crystal; symmetry; system; theory; result
SnGe2SiS8; P2; -; MS1; formation energy from the elements -0.44 eV/atom
VSi2; I4/mmm; Ge_Si defect, 1 of 18 replaced; HSE06; average DOS within approximately ±0.4 eV of the Fermi level 0.319 states/eV per atom